When GaSe in P6_3/mmc is calculated with WC, the electronic density of states near the Fermi level (within about 0.2 eV) is 0.300 states/eV per atom.

When a MnFeTe2(10-10) slab in P-3m1 (3.5 Å thick film) is calculated with DFT (LDA), the electronic density of states near the Fermi level (within about 0.2 eV) is 1.398 states/eV per atom, the spin polarization ratio near the Fermi energy is -45.49 % and the maximum local spin moment is 3.483 μB.

We ran rSCAN on the (11-20) surface of Ge2SiC in R3m (8.8 Å film) and found that its electronic density of states near the Fermi level (within about 0.2 eV) is 0.257 states/eV per atom.

When a PtNiGe2(010) slab in Pmn2_1 (11.2 Å thick film) is calculated with DFT (PBE), the electronic density of states near the Fermi level (within about 0.2 eV) is 0.377 states/eV per atom.

When a (10-10)-cut slab of Zn (with a thickness of about 11 Å) is calculated with DFT (PBEsol), the electronic density of states near the Fermi level (within about 0.2 eV) is 0.279 states/eV per atom.

We ran DFT (PBE) on the (110) surface of TiTaC2 in P4/mmm (6.6 Å film) and found that its electronic density of states near the Fermi level (within about 0.2 eV) is 0.266 states/eV per atom.

When a (001)-cut slab of Pd (~14 Å thick, outermost Pd replaced by Pt) is calculated with DFT (PBEsol), the electronic density of states near the Fermi level (within about 0.2 eV) is 2.236 states/eV per atom.

When the (010) surface of TiPdSi2 in P21/m (7.1 Å film) is calculated with DFT (PBEsol), the electronic density of states near the Fermi level (within about 0.2 eV) is 0.650 states/eV per atom.

We ran r²SCAN+SOC on a Mo(110) slab in Im-3m (6.7 Å thick film) and found that its electronic density of states near the Fermi level (within about 0.2 eV) is 0.912 states/eV per atom.

We ran DFT (PBEsol) on a TiGeSi(010) slab in Fdd2 (10.8 Å thick film) and found that its electronic density of states near the Fermi level (within about 0.2 eV) is 0.652 states/eV per atom.

When a NaCl-type InAs(001) slab (11.3 Å thick film) is calculated with PBE+D3(BJ), the electronic density of states near the Fermi level (within about 0.2 eV) is 0.497 states/eV per atom.

We ran r²SCAN+D3(BJ) on a sheet of 2H-LaBr2 in P63/mmc (2 layers) and found that its electronic density of states near the Fermi level (within about 0.2 eV) is 1.454 states/eV per atom.

When the (11-20) surface of HfVN2 in P-6m2 (5.9 Å film) is calculated with DFT (PBE), the electronic density of states near the Fermi level (within about 0.2 eV) is 0.737 states/eV per atom.

We ran DFT (PBE) on PdPtSbI in P3m1 and found that its electronic density of states near the Fermi level (within about 0.2 eV) is 0.412 states/eV per atom and its average Fermi velocity is 5.170 10⁵ m/s.

When the (110) surface of NiCuSi in F-43m (9.5 Å film) is calculated with DFT (r2SCAN), the electronic density of states near the Fermi level (within about 0.2 eV) is 0.445 states/eV per atom.

When hcp Ag in P63/mmc is calculated with DFT (PBEsol), the electronic density of states near the Fermi level (within about 0.2 eV) is 0.279 states/eV per atom and the average Fermi velocity is 13.37 10⁵ m/s.